Task: estimate the r2SCAN with HSE06 band edges result for Rh on ZnS(110) (remark: this method failed a lab check: a barrier's change between two contacts on one III–V crystal; this method failed a lab check: a barrier's change between two nitrides or other such compounds on Si or Ge).
Answer: n-type SBH 1.43 eV and p-type SBH 1.93 eV